Simulation summary

r2SCAN+rVV10 predicts that the removal of one surface atom as NH3(g) on GaN(10-10) whose top Ga and N atoms carry one OH and one H respectively, after adsorbing 2.0 HF per nm² (0.99 nm² surface cell) (remark: not checked against measurements; a rebuilt layer, which a real surface needn't reach; an upper bound) has a minimum removal energy over the sites sampled, any ligands coming from the surface of 0.97 eV. r2SCAN meta-GGA predicts that interstitial O near the interface of SiO2 on the polar faces of Al0.25Ga0.75N (0.5 Å into the amorphous SiO2 from interface 2, the N face, (000-1), of Al0.25Ga0.75N against SiO2, bonded to 2 Si at charge 0, bonded to 1 Ga + 1 Si at charge -2, Fermi level at the VBM of Al0.25Ga0.75N, against O2 molecules) (remark: one site in one model; not converged with the cell's size; an unsure charge correction; its depth differs with its charge; not checked against measurements) has an E_form(q = -2) of 3.23 eV. r2SCAN ΔSCF gives the metal atom (of those within 4 Å) whose 1s level changes most at an O vacancy (charge +2) in amorphous indium gallium zinc oxide with an atomic ratio of In:Ga:Zn = 1:3:2 (remark: not checked against measurements; a learned potential made the glass; without the cell's charged background, about 0.2 eV higher per unit of positive charge; some sites include a lasting rearrangement of the glass) a ΔEB(Ga 2p) relative to the Ga average in the defect-free film (mean of 14 sites where the atom is Ga) of 0.56 eV, a Ga 2p BE shift vs. the defect-free film's Ga mean (lowest of 14 Ga sites) of 0.16 eV, a Ga 2p binding energy minus its mean over Ga atoms in the defect-free film, highest of 14 sites where the atom in question is Ga of 0.84 eV, a ΔEB(In 3d) relative to the In average in the defect-free film (mean of 6 sites where the atom is In) of 0.31 eV, an In 3d BE shift vs. the defect-free film's In mean (lowest of 6 In sites) of -0.46 eV and an In 3d binding energy minus its mean over In atoms in the defect-free film, highest of 6 sites where the atom in question is In of 0.81 eV. RPBE//rev-vdW-DF2 predicts that the reaction Ru(C2H5)Cp(CO)2* → RuCp(CO)2* + C2H5* on Ru(0001) precovered with 7.5 CO per nm² (1.59 nm² cell) has a transition-state energy relative to the gas-phase reactant of 2.34 eV and a transition-state energy relative to that on the clean surface, both referenced to the gas phase of 2.04 eV. r2SCAN meta-GGA predicts that an In atom (bonded to 6 O; 2.76 Å from the defect) at interstitial H (charge +1; as a hydroxyl; nearest metals Ga at 2.4 Å, Ga at 2.5 Å, Ga at 2.6 Å, In at 2.8 Å and Zn at 2.8 Å) in amorphous indium gallium zinc oxide with an atomic ratio of In:Ga:Zn = 2:3:1 (remark: such values missed their lab check, which had only other elements; a learned potential made the glass) has a ¹¹⁵In quadrupolar coupling constant C_Q of -243 MHz and an electric field gradient asymmetry parameter of 0.65. r2SCAN+rVV10 gives the reaction SiH3CH3(g) → SiH3* + CH3* (dissociative adsorption; SiH3 goes to the Ge rest atom and CH3 to the Ge adatom) at an adatom and the nearest rest atom (bare Ge and bare Ge) on clean Ge(111)-2×2 with adatoms (1.66 nm² cell) a change in activation energy on including ZPE, with the adsorbed state as the initial state of -0.03 eV, a zero-point correction to ETS, with the separated reactants as the zero of energy of -0.02 eV, a change in zero-point energy on adsorption, before reaction of 0.02 eV and a ZPE(product) − ZPE(separated reactants) of 0.02 eV. r2SCAN on HSE06 geometries predicts that nickel on the aluminum site (Ni_{Al}) in α-aluminum oxide (charge -1, spin 1, about C3 symmetry, nucleus: O with 4 Al at 1.83 to 2.01 Å, 4.2 Å from the atom with the most spin, mean of 3 alike) (remark: in a test radical the isotropic part was over 25% off the all-electron value) has a ¹⁷O hyperfine coupling (Axx + Ayy + Azz)/3 of -1.25 MHz and a ¹⁷O dipolar hyperfine coupling T (A∥ = a_iso + 2T) of -0.31 MHz. rev-vdW-DF2 predicts that an ordered monolayer of the phosphonic acid C11H26NO3P (R-PO(OH)2 → RPO3H* + ½ H2, R = 11-aminoundecyl) on bare Ag(111) (3.47 molecules per nm², 1 per cell) (remark: this kind of calculation missed its lab check; such tilts were far too large) has an angle between the chain axis and the surface normal of 52 degrees. r2SCAN+rVV10//rev-vdW-DF2 gives CH3* on Al/Ni-terminated NiAl(110) precovered with 5.3 Al(CH3)/nm² (surface cell area 0.94 nm²) (remark: the same calculation in rev-vdW-DF2 missed its lab check on clean surfaces) a chemisorption or physisorption energy (negative if bound) of -1.32 eV and a ΔE_ads relative to the clean surface (positive = weaker adsorption) of 0.37 eV. r2SCAN meta-GGA predicts that an extra Co atom in hydrogenated amorphous carbon (a-C:H) with 36% H (Fermi level at mid-gap) (remark: not checked against measurements; the glass is a bond-switching model; charge or spin leaves the guest in some cells) has a charge state with the lowest formation energy of 0.00 e. HSE06 on r2SCAN geometries predicts that an In atom (bonded to 4 O; to 5 O without the defect; 3.30 Å from the defect) at interstitial H (charge -1; as a hydroxyl; nearest metals Zn at 2.5 Å, Zn at 2.6 Å, In at 2.8 Å, Ga at 2.9 Å and Zn at 3.1 Å) in reduced-density amorphous InGaZnO4 (ρ = 5.24 g cm⁻³) (remark: such values missed their lab check, which had only other elements; a learned potential made the glass; the structure isn't a minimum in HSE06; metals trap two of the electrons, and in HSE06 such forms are almost never as stable as charge +1) has a ¹¹⁵In quadrupolar coupling constant C_Q of 220 MHz. r2SCAN meta-GGA predicts that oxygen on the phosphorus site paired with tin on the indium site (O_{P}–Sn_{In}) in zinc-blende indium(III) phosphide (space group F-43m) (in the q = 0 charge state) (remark: such values missed their lab check, which had only other elements; one k-point can split like atoms by about 0.3 eV) has an In 3d ΔBE (initial state, defective minus perfect crystal, 3-atom average at 2.7 Å from the defect center) of 0.32 eV, a P 2p ΔBE (initial state, defective minus perfect crystal, 3-atom average at 3.6 Å from the defect center) of 0.01 eV, a P 2p ΔBE (initial state, defective minus perfect crystal, 5-atom average at 4.1 Å from the defect center) of 0.08 eV, an In 3d ΔBE (initial state, defective minus perfect crystal, 5-atom average at 4.5 Å from the defect center) of 0.02 eV and a P 2p ΔBE (initial state, defective minus perfect crystal, 3-atom average at 4.8 Å from the defect center) of -0.05 eV. r2SCAN+rVV10 predicts that the band of the Si-O stretch of O bonded to Hf and Si (mixed with the antisymmetric Hf-O stretch of O bonded to Hf and Si; the lower in wavenumber of 2 such; one mode per cell) at the reacting site before the step (O)2HfCl2* + H2O → (O)2HfCl(OH)* + HCl (earlier: HfCl4 binds at O-H and loses Cl as HCl, then the grafted group loses Cl as HCl to another O-H) on amorphous SiO2 with 4.1 OH per nm² (1.5 nm² cell) (remark: such values missed their lab check in r2SCAN+rVV10; one small patch, and a learned potential made the glass) has a harmonic frequency ω of 1012 cm⁻¹ and a harmonic frequency ω of the deuterated analog (D for H) of 1015 cm⁻¹. HSE06 on r2SCAN geometries gives an O atom (bonded to 3 Ga; 2.68 Å from the defect) at an O vacancy holding one H (charge -1; as H on metal; the missing O was bonded to 2 Ga and 1 Zn; nearest metals Ga at 1.6 Å, Zn at 1.8 Å, Ga at 3.1 Å, Zn at 3.4 Å and Ga at 3.5 Å) in amorphous Ga-Zn oxide (Ga:Zn = 2:1) (remark: such values missed their lab check; a learned potential made the glass; metals trap two of the electrons) a NQCC C_Q for ¹⁷O of 6.00 MHz. r2SCAN meta-GGA gives an O atom (bonded to 1 Ga and 3 Zn; 2.75 Å from the defect) at an O vacancy holding two H (charge 0; as two H on metals; the missing O was bonded to 2 Ga and 1 Zn; nearest metals Zn at 1.7 Å, Ga at 2.3 Å, Ga at 2.3 Å, Zn at 3.4 Å and Ga at 3.4 Å) in amorphous gallium zinc oxide with an atomic Ga:Zn ratio of 1:2 (remark: such values missed their lab check; a learned potential made the glass) a NQCC C_Q for ¹⁷O of 3.14 MHz and an electric field gradient asymmetry parameter of 0.82. ωB97M-V//ωB97X-D3(BJ) predicts that the gas-phase ion-pair formation e⁻ + CrO2H(NMe2) → CrO2(NMe2)⁺ + H⁻ + e⁻ (remark: not checked against measurements; unsure, as CCSD(T) disagrees; the double hybrid and the other functionals disagree; spin-contaminated) has a thermochemical reaction threshold ΔE(0 K) of 10.30 eV.